| compound | symmetry | method | mean formation energy of a set of vacancies [eV] |
|---|---|---|---|
| NiCu<sub>7</sub> | Fm-3m | r2SCAN | 1.18 |
| eta2-CuAl | C2/m | r2SCAN | 0.74 |